Task: estimate the HSE06 result for interstitial oxygen close to the interface of SiO2 with the (1-100) face of 4H-SiC (0.0 Å into the 4H-SiC from interface 2, bonded to 1 C + 1 Si at charge +1, bonded to 2 Si at charge -2) (remark: one site in one model; a metastable level; its rebonding leaves an atom further out short of a bond; the defect moves or rebonds away from this site; its depth differs with its charge; this method missed its lab check).
Answer: ε(-1/-2) − E_VBM, 4H-SiC 2.22 eV, -1/-2 defect level measured down from the conduction-band bottom of 4H-SiC 0.91 eV, (-1/-2) charge transition level above the VBM of amorphous SiO2 4.72 eV and E_CBM(a-SiO2) − ε(-1/-2) 2.75 eV